First-principles data

[r2SCAN+rVV10] cesium copper mercury oxide (Cs2CuHg2O4) (P21/m, monoclinic): energy of formation = -0.9 eV per atom